Computed values

1. interface of β-Ga1.75Al0.25O3 with β-Ga2O3, pseudomorphic on β-Ga2O3(001): a dielectric-dependent hybrid+SOC conduction band offset of β-Ga2O3 with respect to β-Ga1.75Al0.25O3 -0.177 eV, theoretical bandgap of β-Ga1.75Al0.25O3 5.23 eV, theoretical bandgap of β-Ga2O3 5.04 eV